ordered Hf₀.₅Zr₀.₅O₂ in Pc, strontium-yttrium pair (Sr_Hf–Y_Hf), polar o-phase, (001) planes stacked Hf/Zr/Hf/Zr, q = 0, spin state S = 1/2, local symmetry ~C1 | HSE06 hybrid DFT (remark: a lower, rearranged state exists) | total hafnium spin population: -0.01 electrons | total oxygen spin population: 1.04 electrons | total strontium spin population: 0.00 electrons | total yttrium spin population: 0.00 electrons | total zirconium spin population: -0.03 electrons
monoclinic HfO₂, scandium-tantalum pair (Sc_Hf–Ta_Hf), -1 charge state, S = 1/2, symmetry close to C1 | r²SCAN on HSE06 geometries | total hafnium spin population: 0.10 electrons | total oxygen spin population: 0.25 electrons | total scandium spin population: 0.00 electrons | total tantalum spin population: 0.64 electrons
HfSiO₄ in I4₁/amd, lanthanum-vacancy pair (La_Hf–V_O), +2 charge state, S = 1/2, symmetry close to C1 | HSE06 hybrid DFT (remark: the defect's images may have set the spin's place) | total hafnium spin population: -0.02 electrons | total lanthanum spin population: 0.00 electrons | total oxygen spin population: 1.03 electrons | total silicon spin population: -0.01 electrons